DFT results

When Si on Hf's site next to interstitial H in HfZrO4 (Pc) (polar orthorhombic phase, Hf and Zr in alternate (001) planes, charge +1, C1 symmetry) is calculated with PBEsol at r²SCAN's lattice (remark: the structure may be metastable in r2SCAN), the bond length H-O (at the defect) is 0.999 Å, the distance H···O (to the nearest acceptor that the defect's H faces) is 1.75 Å and the mean distance from Si to 5 O neighbours (for the defect's Si) is 1.825 Å.
We ran HSE06 at r²SCAN's lattice on Ba on Hf's site next to interstitial H in monoclinic HfO2 (P21/c) (charge -1, C1 symmetry) and found that its bond length H-O (at the defect) is 0.973 Å and its distance H···O (to the nearest acceptor that the defect's H faces) is 1.834 Å.
We ran HSE06 at r²SCAN's lattice on the F–H complex (Fᵢ–Hᵢ) in alpha-quartz SiO₂ (C1 geometry, q = 0) and found that its bond length H-O (at the defect, 72-site cell, one k-point) is 0.968 Å, its distance H···O (to the nearest acceptor that the defect's H faces, 72-site cell, one k-point) is 2.082 Å and its bond length F-Si (at the defect, 72-site cell, one k-point) is 1.614 Å.